Computed values

Calculations on Ti-alloyed polar Pca2₁ HfO$_2$ with Ti on 6.25% of cation sites ((001) film at -3% biaxial strain, one quasi-random Hf30Ti2O64 cell) with r²SCAN+rVV10 (remark: not checked against measurements) yield a mean static relative permittivity at constant strain of 20.4, a film k value (static, out-of-plane, fixed strain) of 21.6, an average high-frequency dielectric constant ε$_∞$ of 4.90, a static dielectric constant along the long a axis at fixed strain of 18.2, a static dielectric tensor component ε$_{22}$ at constant strain of 21.3 and a κ along the polar axis c (static, fixed strain) of 21.6. Calculations on monoclinic (P21/c) HfO$_2$ where Al and Si occupy 6.25% and 3.12% of the cation sites and compensating vacancies occupy 1.56% of the O sites (stress-free, one quasi-random Hf29Al2SiO63 cell) with DFT-LDA yield a mean static relative permittivity at constant strain of 17.0, a smallest principal component of the clamped static dielectric tensor of 14.5, an ε$_2$^S (static, ε$_1$^S ≤ ε$_2$^S ≤ ε$_3$^S, principal values) of 17.3 and a largest principal static relative permittivity ε^S of 19.3. Calculations on polar Pca2₁ ZrO$_2$ containing Lu on 6.25% of cation sites together with compensating O-site vacancies on 1.56% of O sites ((111) film at -2% biaxial strain, one quasi-random Zr30Lu2O63 cell) with r²SCAN+rVV10 (remark: not checked against measurements) yield a mean static relative permittivity at constant strain of 23.9, a film k value (static, out-of-plane, fixed strain) of 24.4, an average high-frequency dielectric constant ε$_∞$ of 4.98, a static dielectric constant along the long a axis at fixed strain of 20.0, a static dielectric tensor component ε$_{22}$ at constant strain of 24.4 and a κ along the polar axis c (static, fixed strain) of 27.2. Calculations on monoclinic (P21/c) HfO2 with La on 12.5% of the cation sites, Ge on 6.25% of the cation sites and compensating vacancies on 3.12% of the O sites (stress-free, one quasi-random Hf26La4Ge2O62 cell) with DFT-LDA yield a mean static relative permittivity at constant strain of 19.1, a smallest principal component of the clamped static dielectric tensor of 16.0, an ε$_2$^S (static, ε$_1$^S ≤ ε$_2$^S ≤ ε$_3$^S, principal values) of 20.2 and a largest principal static relative permittivity ε^S of 21.2. With DFT-LDA, we obtain for polar orthorhombic (Pca21) HfO2 with Al on 6.25% of the cation sites and Nb on 6.25% of the cation sites ((001) film at 0% biaxial strain, one quasi-random Hf28Al2Nb2O64 cell) (remark: not checked against measurements) a mean static relative permittivity at constant strain of 22.0, a film k value (static, out-of-plane, fixed strain) of 22.6, an average high-frequency dielectric constant ε$_∞$ of 5.21, a static dielectric constant along the long a axis at fixed strain of 19.1, a static dielectric tensor component ε$_{22}$ at constant strain of 24.3 and a κ along the polar axis c (static, fixed strain) of 22.6. With r²SCAN, we obtain for Pca2₁ ZrO$_2$ ((111) film at 0% biaxial strain) (remark: not checked against measurements) a mean static relative permittivity at constant strain of 25.8, a film k value (static, out-of-plane, fixed strain) of 25.9, an average high-frequency dielectric constant ε$_∞$ of 5.04, a static dielectric constant along the long a axis at fixed strain of 21.9, a static dielectric tensor component ε$_{22}$ at constant strain of 28.0 and a κ along the polar axis c (static, fixed strain) of 27.6. With DFT-LDA, we obtain for Gd-doped m-Hf$_{0.5}$Zr$_{0.5}$O$_2$ (P21/c), 6.25 cat% Gd, with 1.56% compensating O vacancies (clamped to the polar phase's (001) plane at -2% biaxial strain, in its own lowest orientation, one quasi-random Hf15Zr15Gd2O63 cell) (remark: not checked against measurements) a mean static relative permittivity at constant strain of 17.4, a strain-clamped static relative permittivity normal to the film, longest cell axis out of plane and unique twofold axis in plane of 15.1, an average high-frequency dielectric constant ε$_∞$ of 5.10, a smallest principal component of the clamped static dielectric tensor of 14.9, an ε$_2$^S (static, ε$_1$^S ≤ ε$_2$^S ≤ ε$_3$^S, principal values) of 18.1 and a largest principal static relative permittivity ε^S of 19.2. With r²SCAN+rVV10 with PBEsol's Born charges and ε∞, we obtain for Sc/F co-doped SrTiO$_3$ perovskite (1 Sc replacing Ti and 1 F replacing O per 4 f.u.) (lowest arrangement found, stress-free, space group P1, pseudocubic axes a ≤ b ≤ c, single domain at 0 K and fixed strain) (remark: this method missed its lab check; functionals disagree on how polar it is; the cell is polar, so this may be a frozen ferroelectric's response; omits the quantum motion that keeps real SrTiO3 non-polar) an average static dielectric constant of 103, a static ε$_r$ (E ∥ a) of 132, a static relative permittivity along the b axis of 93.1 and an ε$_c$(0) of 85.3. With r²SCAN, we obtain for monoclinic (P21/c) ZrO2 with Y on 6.25% of the cation sites and Nb on 6.25% of the cation sites (clamped to the polar phase's (001) plane at +2% biaxial strain, in its own lowest orientation, one quasi-random Zr28Y2Nb2O64 cell) (remark: not checked against measurements) a mean static relative permittivity at constant strain of 20.9, a static out-of-plane κ at fixed strain, long and twofold axes in the film plane of 23.8, an average high-frequency dielectric constant ε$_∞$ of 4.87, a smallest principal component of the clamped static dielectric tensor of 17.2, an ε$_2$^S (static, ε$_1$^S ≤ ε$_2$^S ≤ ε$_3$^S, principal values) of 21.5 and a largest principal static relative permittivity ε^S of 24.0. Calculations on rutile-structured TiO$_2$ with Ti-site Sn substitution (1 in 8 f.u.) ((110) film clamped to the lattice of MoO2, space group Cm, the ideal rutile cell's axes a ≤ b, single domain at 0 K and fixed strain) with r²SCAN+rVV10 with PBEsol's Born charges and ε∞ (remark: this method missed its lab check; the cell is polar, so this may be a frozen ferroelectric's response; undoped rutile TiO2 comes out much too soft) yield an average static dielectric constant of 56.3, an out-of-plane static dielectric constant of 73.6, a static ε$_r$ (E ∥ a) of 51.3, a static relative permittivity along the b axis of 51.3 and an ε$_c$(0) of 66.4. With GGA-PBEsol, we obtain for charge-compensated Ba-doped tetragonal Hf$_{0.5}$Zr$_{0.5}$O$_2$ (P42/nmc) with Ba on 3.12% of cation sites and vacancies on 1.56% of O sites (clamped to the polar phase's (111) plane at -2% biaxial strain, in its own lowest orientation, one quasi-random Zr16Hf15BaO63 cell) (remark: the same calculation in r2SCAN+rVV10 missed its lab check; the tetragonal cell is distorted, and is tetragonal only on average) a mean static relative permittivity at constant strain of 29.3, an out-of-plane static dielectric constant (constant strain, fourfold axis ~55° from the surface normal) of 28.2, a smallest principal component of the clamped static dielectric tensor of 19.8, an ε$_2$^S (static, ε$_1$^S ≤ ε$_2$^S ≤ ε$_3$^S, principal values) of 29.9 and a largest principal static relative permittivity ε^S of 38.2. Calculations on substoichiometric polar Pca2_1 HfO$_2$ with uncompensated oxygen vacancies occupying 6.25% of the O sublattice (stress-free, Hf32O60 cell) with DFT-LDA (remark: not checked against measurements) yield a mean static relative permittivity at constant strain of 22.1, an average high-frequency dielectric constant ε$_∞$ of 6.21, a static dielectric constant along the long a axis at fixed strain of 20.5, a static dielectric tensor component ε$_{22}$ at constant strain of 24.2 and a κ along the polar axis c (static, fixed strain) of 21.6. Calculations on polar Pca2₁ ZrO$_2$ containing Ba on 3.12% of cation sites together with compensating O-site vacancies on 1.56% of O sites ((001) film at +1% biaxial strain, one quasi-random Zr31BaO63 cell) with r²SCAN+rVV10 (remark: not checked against measurements) yield a mean static relative permittivity at constant strain of 26.5, a film k value (static, out-of-plane, fixed strain) of 28.6, an average high-frequency dielectric constant ε$_∞$ of 5.02, a static dielectric constant along the long a axis at fixed strain of 22.7, a static dielectric tensor component ε$_{22}$ at constant strain of 28.3 and a κ along the polar axis c (static, fixed strain) of 28.6. With r²SCAN, we obtain for charge-compensated Nd-doped tetragonal Hf$_{0.5}$Zr$_{0.5}$O$_2$ (P42/nmc) with Nd on 12.5% of cation sites and vacancies on 3.12% of O sites (stress-free, one quasi-random Hf14Zr14Nd4O62 cell) (remark: the same calculation in r2SCAN+rVV10 missed its lab check; the tetragonal cell is distorted, and is tetragonal only on average) a mean static relative permittivity at constant strain of 45.8, a smallest principal component of the clamped static dielectric tensor of 26.0, an ε$_2$^S (static, ε$_1$^S ≤ ε$_2$^S ≤ ε$_3$^S, principal values) of 44.2 and a largest principal static relative permittivity ε^S of 67.2. Calculations on monoclinic P21/c ZrO$_2$ with 6.25% of the cation sites substituted by Mo and 3.12% left vacant for charge compensation (stress-free, one quasi-random Zr29Mo2O64 cell) with DFT-LDA yield a mean static relative permittivity at constant strain of 20.5, a smallest principal component of the clamped static dielectric tensor of 17.4, an ε$_2$^S (static, ε$_1$^S ≤ ε$_2$^S ≤ ε$_3$^S, principal values) of 21.6 and a largest principal static relative permittivity ε^S of 22.6. With GGA-PBEsol, we obtain for polar orthorhombic (Pca2_1) ZrO$_2$, La on 6.25% of cation sites, Y on 6.25% of cation sites, compensating O vacancies on 3.12% of O sites (stress-free, one quasi-random Zr28La2Y2O62 cell) (remark: the polar phase is strongly distorted; linear only in small fields) a mean static relative permittivity at constant strain of 33.0, a static dielectric constant along the long a axis at fixed strain of 23.9, a static dielectric tensor component ε$_{22}$ at constant strain of 29.9 and a κ along the polar axis c (static, fixed strain) of 45.2. Calculations on CaTiO$_3$ (perovskite) ((111) film clamped to the lattice of SrRuO3, space group Pc, pseudocubic axes a ≤ b ≤ c, single domain at 0 K and fixed strain) with DFT-LDA (remark: the same calculation in r2SCAN+rVV10 missed its lab check; the cell is polar, so this may be a frozen ferroelectric's response; r2SCAN+rVV10 overestimates undoped CaTiO3's permittivity) yield an average static dielectric constant of 175, an out-of-plane static dielectric constant of 175, a static ε$_r$ (E ∥ a) of 205, a static relative permittivity along the b axis of 205 and an ε$_c$(0) of 116. With r²SCAN+rVV10, we obtain for monoclinic (P21/c) Hf$_{0.5}$Zr$_{0.5}$O$_2$ where Ga and Sc occupy 6.25% and 6.25% of the cation sites and compensating vacancies occupy 3.12% of the O sites (stress-free, one quasi-random Hf14Zr14Ga2Sc2O62 cell) a mean static relative permittivity at constant strain of 18.3, a smallest principal component of the clamped static dielectric tensor of 15.6, an ε$_2$^S (static, ε$_1$^S ≤ ε$_2$^S ≤ ε$_3$^S, principal values) of 18.7 and a largest principal static relative permittivity ε^S of 20.6. With GGA-PBEsol, we obtain for charge-compensated Mg-doped tetragonal HfO$_2$ (P42/nmc) with Mg on 3.12% of cation sites and vacancies on 1.56% of O sites (clamped to the polar phase's (001) plane at -2% biaxial strain, in its own lowest orientation, one quasi-random Hf31MgO63 cell) (remark: the same calculation in r2SCAN+rVV10 missed its lab check; the tetragonal cell is distorted, and is tetragonal only on average; the cell is held, and may deform if free; functionals disagree widely) a mean static relative permittivity at constant strain of 52.9, a mechanically clamped static dielectric constant in the film's thickness direction, with the fourfold axis in that direction of 19.6, a smallest principal component of the clamped static dielectric tensor of 19.4, an ε$_2$^S (static, ε$_1$^S ≤ ε$_2$^S ≤ ε$_3$^S, principal values) of 60.7 and a largest principal static relative permittivity ε^S of 78.7. Calculations on perovskite SrTiO3 with 6 Hf for Ti in 8 formula units (one quasi-random cell, stress-free, space group P21, pseudocubic axes a ≤ b ≤ c, single domain at 0 K and fixed strain) with DFT-LDA (remark: the same calculation in r2SCAN+rVV10 missed its lab check; the cell is polar, so this may be a frozen ferroelectric's response; omits the quantum motion that keeps real SrTiO3 non-polar) yield an average static dielectric constant of 38.2, a static ε$_r$ (E ∥ a) of 44.0, a static relative permittivity along the b axis of 39.3 and an ε$_c$(0) of 31.3. Calculations on charge-compensated Dy-doped tetragonal Hf$_{0.5}$Zr$_{0.5}$O$_2$ (P42/nmc) with Dy on 12.5% of cation sites and vacancies on 3.12% of O sites (stress-free, one quasi-random Hf14Zr14Dy4O62 cell) with DFT-LDA (remark: the same calculation in r2SCAN+rVV10 missed its lab check; the tetragonal cell is distorted, and is tetragonal only on average; nearer to cubic than to tetragonal) yield a mean static relative permittivity at constant strain of 28.1, a smallest principal component of the clamped static dielectric tensor of 25.4, an ε$_2$^S (static, ε$_1$^S ≤ ε$_2$^S ≤ ε$_3$^S, principal values) of 28.7 and a largest principal static relative permittivity ε^S of 30.1. With GGA-PBEsol, we obtain for rock-salt MgO with 4 Be for Mg in 16 formula units (one quasi-random cell, (001) film at +2% biaxial strain, space group P1, pseudocubic axes a ≤ b, single domain at 0 K and fixed strain) (remark: the same calculation in r2SCAN+rVV10 missed its lab check; r2SCAN+rVV10 misses the rise in permittivity seen in real (Be,Mg)O films) an average static dielectric constant of 10.8, an out-of-plane static dielectric constant of 9.24, a static ε$_r$ (E ∥ a) of 11.3, a static relative permittivity along the b axis of 11.8 and an ε$_c$(0) of 9.27. Calculations on polar orthorhombic (Pca21) ZrO2 with Al on 12.5% of the cation sites and F on 6.25% of the anion sites (stress-free, one quasi-random Zr28Al4O60F4 cell) with DFT-LDA (remark: the polar phase is strongly distorted; a more distorted form of the stress-free polar phase is lower; linear only in small fields) yield a mean static relative permittivity at constant strain of 30.7, a static dielectric constant along the long a axis at fixed strain of 19.3, a static dielectric tensor component ε$_{22}$ at constant strain of 29.8 and a κ along the polar axis c (static, fixed strain) of 42.9. Calculations on Ga-doped m-Hf$_{0.5}$Zr$_{0.5}$O$_2$ (P21/c), 12.5 cat% Ga, with 3.12% compensating O vacancies (clamped to the polar phase's (001) plane at 0% biaxial strain, in its own lowest orientation, one quasi-random Hf14Zr14Ga4O62 cell) with DFT-LDA (remark: not checked against measurements) yield a mean static relative permittivity at constant strain of 17.9, a strain-clamped static relative permittivity normal to the film, longest cell axis out of plane and unique twofold axis in plane of 15.6, an average high-frequency dielectric constant ε$_∞$ of 5.02, a smallest principal component of the clamped static dielectric tensor of 15.5, an ε$_2$^S (static, ε$_1$^S ≤ ε$_2$^S ≤ ε$_3$^S, principal values) of 18.8 and a largest principal static relative permittivity ε^S of 19.5. With DFT-LDA, we obtain for polar orthorhombic (Pca21) Hf0.5Zr0.5O2 with Tm on 18.8% of the cation sites and compensating vacancies on 4.69% of the O sites (stress-free, one quasi-random Hf13Zr13Tm6O61 cell) (remark: the polar phase is strongly distorted) a mean static relative permittivity at constant strain of 27.8, a static dielectric constant along the long a axis at fixed strain of 21.4, a static dielectric tensor component ε$_{22}$ at constant strain of 25.3 and a κ along the polar axis c (static, fixed strain) of 36.7. With HSE, we obtain for polar orthorhombic HfO$_2$ containing Si on 6.25% of cation sites and uncompensated V_O on 3.12% of O sites (stress-free, one quasi-random Hf30Si2O62 cell) (remark: not checked against measurements) a mean static relative permittivity at constant strain of 21.6, an average high-frequency dielectric constant ε$_∞$ of 4.62, a static dielectric constant along the long a axis at fixed strain of 18.5, a static dielectric tensor component ε$_{22}$ at constant strain of 23.4 and a κ along the polar axis c (static, fixed strain) of 22.9. With GGA-PBEsol, we obtain for polar orthorhombic (Pca2_1) HfO$_2$, La on 6.25% of cation sites, Al on 6.25% of cation sites, compensating O vacancies on 3.12% of O sites (stress-free, one quasi-random Hf28La2Al2O62 cell) (remark: the polar phase is strongly distorted) a mean static relative permittivity at constant strain of 25.6, a static dielectric constant along the long a axis at fixed strain of 20.4, a static dielectric tensor component ε$_{22}$ at constant strain of 25.9 and a κ along the polar axis c (static, fixed strain) of 30.4. Calculations on polar Pca2₁ ZrO$_2$ containing Fe on 12.5% of cation sites together with compensating O-site vacancies on 3.12% of O sites (stress-free, one quasi-random Zr28Fe4O62 cell) with r²SCAN (remark: the polar phase is strongly distorted) yield a mean static relative permittivity at constant strain of 28.2, a static dielectric constant along the long a axis at fixed strain of 22.0, a static dielectric tensor component ε$_{22}$ at constant strain of 28.8 and a κ along the polar axis c (static, fixed strain) of 33.7. Calculations on La,Ce-codoped t-Hf$_{0.5}$Zr$_{0.5}$O$_2$ (P42/nmc) with 12.5% La and 6.25% Ce on the cation sublattice and 3.12% of O sites vacant for charge compensation (stress-free, one quasi-random Hf13Zr13La4Ce2O62 cell) with r²SCAN+rVV10 (remark: this method missed its lab check; the tetragonal cell is distorted, and is tetragonal only on average) yield a mean static relative permittivity at constant strain of 31.6, a smallest principal component of the clamped static dielectric tensor of 25.0, an ε$_2$^S (static, ε$_1$^S ≤ ε$_2$^S ≤ ε$_3$^S, principal values) of 33.3 and a largest principal static relative permittivity ε^S of 36.4. With GGA-PBEsol, we obtain for rutile TiO2 ((111) film at +3% biaxial strain, space group Cc, the ideal rutile cell's axes a ≤ b, single domain at 0 K and fixed strain) (remark: the same calculation in r2SCAN+rVV10 missed its lab check; functionals disagree on how polar it is; the cell is polar, so this may be a frozen ferroelectric's response; undoped rutile TiO2 comes out much too soft) an average static dielectric constant of 186, an out-of-plane static dielectric constant of 240, a static ε$_r$ (E ∥ a) of 111, a static relative permittivity along the b axis of 111 and an ε$_c$(0) of 336. Calculations on KTaO$_3$ (perovskite) ((001) film at -1% biaxial strain, space group P4mm, pseudocubic axes a ≤ b, single domain at 0 K and fixed strain) with GGA-PBEsol (remark: the same calculation in r2SCAN+rVV10 missed its lab check; functionals disagree over twofold along one direction; functionals disagree on how polar it is; the cell is polar, so this may be a frozen ferroelectric's response; the soft mode is very sensitive to the pseudopotentials) yield an average static dielectric constant of 84.8, an out-of-plane static dielectric constant of 87.5, a static ε$_r$ (E ∥ a) of 83.5, a static relative permittivity along the b axis of 83.5 and an ε$_c$(0) of 87.5. With DFT-LDA, we obtain for Ti-alloyed polar Pca2₁ Hf$_{0.5}$Zr$_{0.5}$O$_2$ with Ti on 6.25% of cation sites ((001) film at -1% biaxial strain, one quasi-random Hf15Zr15Ti2O64 cell) (remark: not checked against measurements) a mean static relative permittivity at constant strain of 23.5, a film k value (static, out-of-plane, fixed strain) of 23.9, an average high-frequency dielectric constant ε$_∞$ of 5.48, a static dielectric constant along the long a axis at fixed strain of 20.8, a static dielectric tensor component ε$_{22}$ at constant strain of 25.8 and a κ along the polar axis c (static, fixed strain) of 23.9.